Simulation summary

ZnAl<sub>3</sub> (C2/m, #12) was studied in GGA-PBEsol, where its K<sub>0</sub> equals 84 GPa.
body-centered cubic V was studied in r2SCAN meta-GGA, where its electronic density of states near the Fermi level (within about 0.4 eV) equals 1.589 states/eV per atom.
Within HISS, HfZrTi<sub>2</sub>As<sub>2</sub> (100) (I4mm, #107) (3.7 Å thick layer) is found to have a calculated energy band gap of 0.00 eV.
A Nb atom occupying a Ta lattice site in La<sub>2</sub>TaIr<sub>3</sub>Si<sub>4</sub> (P-4m2, #115) (substituted fraction x = 1/4) was studied in r2SCAN meta-GGA, where its substitutional energy equals -0.11 eV.
Within r2SCAN+SOC, a neutral S-site vacancy (next to 1 Bi and 5 Sr) in Sr<sub>3</sub>BiS<sub>4</sub> (I4/mmm, #139) (32-site supercell, all Δμ = 0 relative to the elemental phases) (remark: doubtful: it includes the strain energy of another functional's geometry) is found to have an E<sub>form</sub> of 3.30 eV.
Within GGA-PBEsol, Pb<sub>2</sub>CdTe<sub>3</sub> (P-3m1, #164) is found to have a volume per atom of 31.2 Å3/atom.
A (001) film of Mg2Pd4Sn3 (about 9 Å thick ({0001} on the underlying hexagonal axes), with Pb for the outermost Sn) was studied in GGA-PBEsol, where its electronic density of states near the Fermi level (within about 0.2 eV) equals 0.410 states/eV per atom.
Within SOGGA, a neutral O-site vacancy (5-fold site) in LaCuO<sub>3</sub> (Imma, #74) (40-site supercell, all Δμ = 0 relative to the elemental phases) (remark: doubtful: it includes the strain energy of another functional's geometry) is found to have an E<sub>form</sub> of 1.32 eV.
Within SCAN+rVV10, a Cl atom occupying an O lattice site (5-fold site) in RbLiCrO<sub>4</sub> (P31c, #159) (substituted fraction x = 1/24) is found to have a M<sub>tot</sub> per cell of 1 μB and a largest atomic spin magnetic moment of 0.922 μB.
A neutral Pt-site vacancy in PtNiPb<sub>2</sub>O<sub>6</sub> (R3, #146) (40-site supercell) was studied in r2SCAN meta-GGA (remark: not the ground state), where its average outward relaxation of the first-neighbor shell around the defect equals 0.248 Å and its max. displacement of host atoms equals 1.358 Å.
Within PET-OMAD-S (machine-learned potential), CsScS<sub>2</sub> (11-20) (P6<sub>3</sub>/mmc, #194) (9.6 Å thick layer) is found to have a surface energy per unit area of 0.46 J/m^2.
Nb substituting for Hf (site 1 of 2) in Hf2InTe4 (P2/m) (1 in 8) was studied in PET-OMAD-S (machine-learned potential), where its substitutional energy equals 1.28 eV.
Within HSE06 hybrid DFT, Sr3YZn4 (P4/mmm) is found to have a calculated energy band gap of 0.00 eV.
A Cu atom occupying a Si lattice site in β-Y<sub>2</sub>Si<sub>2</sub>O<sub>7</sub> (C2/m, #12) (substituted fraction x = 1/6) was studied in HSE06 hybrid DFT, where its substitutional energy equals 11.31 eV.
A P atom occupying a Se lattice site (site 4 of 4) in 6R-TaSe<sub>2</sub> (dopant: P, 25%) was studied in rev-vdW-DF2, where its electronic density of states near the Fermi level (within about 0.4 eV) equals 0.429 states/eV per atom.
CuAu<sub>5</sub>Ag<sub>2</sub>In<sub>6</sub>Sn<sub>2</sub> (Fmm2, #42) was studied in r2SCAN meta-GGA, where its ΔH<sub>mix</sub> relative to Au<sub>3</sub>AgIn<sub>3</sub>Sn (Pmm2) and Cu<sub>3</sub>AgIn<sub>3</sub>Sn (Pmm2) equals 10.91 meV/atom.
Within HISS, the (100) surface of LaAgOSe (P4/nmm) (8.2 Å film) is found to have a calculated energy band gap of 2.11 eV.
Pd<sub>3</sub>Ag (Cmmm, #65) was studied in r2SCAN meta-GGA, where its electronic density of states near the Fermi level (within about 0.4 eV) equals 1.022 states/eV per atom.
Within r2SCAN meta-GGA, Ba<sub>2</sub>GeNAs (P2<sub>1</sub>/m, #11) is found to have a lattice parameter a of 7.063 Å, a b of 4.203 Å and a unit-cell edge length c of 9.658 Å.
The (100) surface of Ta6Nb (C2/m) (10.3 Å film) was studied in r2SCAN meta-GGA, where its calculated energy band gap equals 0.00 eV.
Mg<sub>2</sub>Zn<sub>3</sub>Te<sub>5</sub> (I-4m2, #119) was studied in GGA-PBEsol, where its calculated lowest direct bandgap equals 1.480 eV.
Fe<sub>5</sub>Co<sub>3</sub>PdNi (110) (P4mm, #99) (3.8 Å thick layer) was studied in HISS (remark: doubtful: it includes the strain energy of another functional's geometry), where its surface energy per unit area equals 1.92 J/m^2.
Within GGA-PBEsol, a Ru atom occupying a Li lattice site in layered LiNbO<sub>2</sub> (substituted fraction x = 1/8) (remark: doubtful: the cell isn't fully relaxed) is found to have a substitutional energy of 7.59 eV.
Al<sub>2</sub>Se<sub>3</sub> (110) (Imm2, #44) (7.3 Å thick layer) was studied in GGA-PBEsol, where its surface energy per unit area equals 0.47 J/m^2.